third transition state in the aqueous cleavage of the B-O bond of B(OH)2-OSi(OH)3 (a cluster model of borosilicate glass) by NH3, 3 further explicit waters, etchant at 1 mol/L, associative path; at this point: B-O breaks | ωB97M-V/SMD//B3LYP-D4 | Wiberg bond index (WBI) for the B-O bond to the departing group 0.29 | intrinsic atomic orbital (IAO) charge on the B center 0.93 e | q_IAO(leaving O) -0.81 e